First-principles data

Formula & Space group & Case & Method & Remark & Result \\
\hline
Mn-Fe-Ni compound MnFe$_2$Ni$_2$ & P4/mmm, #123 & - & r²SCAN & - & lattice constant a 2.608 Å; lattice constant c 17.36 Å; density 7.986 g/cm³; mean distance to the nearest neighbour 2.510 Å; shortest distance between two atoms 2.491 Å \\
Pb$_2$SSe & I4$_1$/amd, #141 & (110) surface plane, film thickness 10.6 Å & LAK & doubtful: it includes the strain energy of another functional's geometry & surface energy 0.46 J/m2 \\